DFT results

When Ni$_{4}$Au (space group Immm, orthorhombic) is calculated with MS-B86bl, the calculated E$_{gap}$ is 0.00 eV.
In the lab, CaTiO3 (Pnma) shows a band gap of 3.6 eV (approximate). We ran LDA on cubic CaTiO3 (space group Pm-3m) and found that its calculated E$_{gap}$ is 1.77 eV.
We ran r2SCAN+rVV10 on ZrTiSe$_{2}$H$_{2}$Br$_{2}$ (space group R3m, rhombohedral) (1 + 1 superlattice) and found that its calculated E$_{gap}$ is 1.40 eV.
We ran MN12-L on YNiPtB$_{2}$C (space group Cmme, orthorhombic) (1 + 1 superlattice) and found that its calculated E$_{gap}$ is 0.00 eV.
When Cs$_{2}$SnGeCl$_{2}$Br$_{4}$ (space group Cm, monoclinic) (1 + 1 superlattice) is calculated with PBEsol, the calculated E$_{gap}$ is 0.31 eV.
Experiment gives TaSeS (phase not stated) a band gap of 0 eV (a metal, no gap). We ran rev-vdW-DF2 on TaSeS (space group R3m, rhombohedral) (4 + 4 superlattice) and found that its calculated E$_{gap}$ is 0.00 eV.
We ran PBEsol on YPt2Ga2 (space group P4/nmm) and found that its calculated E$_{gap}$ is 0.00 eV.
When Al$_{2}$Ga$_{2}$N$_{2}$PAs (space group Cm, monoclinic) (2 + 2 superlattice) is calculated with PBEsol, the calculated E$_{gap}$ is 0.00 eV.
We ran rev-vdW-DF2 on Zr2Ta2SeSTe6 (space group P3m1) (1 + 1 superlattice) and found that its calculated E$_{gap}$ is 0.00 eV.
We ran B3PW91 on K$_{2}$ZrTiO$_{6}$ (space group Cm, monoclinic) (1 + 1 superlattice) and found that its calculated E$_{gap}$ is 4.10 eV.
We ran vdW-DF-cx on Hf2Ru (space group P4/mmm) and found that its calculated E$_{gap}$ is 0.00 eV.
When Mo$_{4}$AlRuN$_{2}$ (space group P$\bar{6}$m2, hexagonal) (1 + 1 superlattice) is calculated with rMS-RPBEl, the calculated E$_{gap}$ is 0.00 eV.
When Fe2Co4ZnSi (space group P4/mmm) (1 + 1 superlattice) is calculated with HSE06, the calculated E$_{gap}$ is 0.00 eV.
We ran r2SCAN on LaNiSnGe (space group Cmcm, orthorhombic) and found that its calculated E$_{gap}$ is 0.00 eV.
When AgSbTe (space group Pnma, orthorhombic) is calculated with PBEsol, the calculated E$_{gap}$ is 0.00 eV.
We ran WC on cubic antiperovskite Ba$_{3}$SnO and found that its calculated E$_{gap}$ is 0.00 eV.
We ran HSE06 on ordered YSn$_{0.5}$Ge$_{0.5}$ (space group C2/m, monoclinic) (2 + 2 superlattice) and found that its calculated E$_{gap}$ is 0.00 eV.
When Mn4Fe2Pb3Ge3 (space group Pmma) (2 + 2 superlattice) is calculated with HSE06, the calculated E$_{gap}$ is 0.00 eV.
We ran HSE06 on ZrNbMo$_{2}$Si$_{2}$ (space group Pmn2$_{1}$, orthorhombic) and found that its calculated E$_{gap}$ is 0.00 eV.
We ran BLYP on PtRhIn$_{4}$ (space group P4/mmm, tetragonal) (1 + 1 superlattice) and found that its calculated E$_{gap}$ is 0.00 eV.
When Ga$_{2}$B$_{2}$N$_{3}$Sb (space group R3m, rhombohedral) is calculated with r2SCAN+rVV10, the calculated E$_{gap}$ is 0.00 eV.
We ran r2SCAN+rVV10 on MgZnS2 (space group P3m1) (2 + 2 superlattice) and found that its calculated E$_{gap}$ is 3.10 eV.
We ran GW (G0W0@HSE06) on LaYAl$_{2}$O$_{6}$ (space group P4/mmm, tetragonal) (2 + 2 superlattice) and found that its calculated E$_{gap}$ is 5.09 eV.
We ran AM05 on Hg$_{2}$ZnCdS$_{4}$ (space group Cm, monoclinic) (1 + 1 superlattice) and found that its calculated E$_{gap}$ is 0.54 eV.
When an ultrathin sheet of HfSSe (two layers, turned 180°, Se over S) is calculated with PBEsol, the calculated E$_{gap}$ is 0.71 eV.
When scheelite-type hafnium germanate is calculated with TASK, the calculated E$_{gap}$ is 5.78 eV.
When Pd$_{2}$S (space group P6$_{3}$/mmc, hexagonal) is calculated with LDA, the calculated E$_{gap}$ is 0.00 eV.
We ran mTASK on Ba2AuAs (space group Fm-3m) and found that its calculated E$_{gap}$ is 1.50 eV.
We ran HSE06 on Fe2RbSe2 (space group I4/mmm) and found that its calculated E$_{gap}$ is 0.00 eV.
When BaSrLa$_{2}$N$_{2}$O$_{2}$ (space group R3m, rhombohedral) (1 + 1 superlattice) is calculated with HSE06, the calculated E$_{gap}$ is 2.15 eV.
We ran HSEsol on YSeS (space group Pmmn, orthorhombic) (2 + 2 superlattice) and found that its calculated E$_{gap}$ is 1.31 eV.
We ran M05-2X on RbBrF (space group I4/mmm, tetragonal) and found that its calculated E$_{gap}$ is 6.60 eV.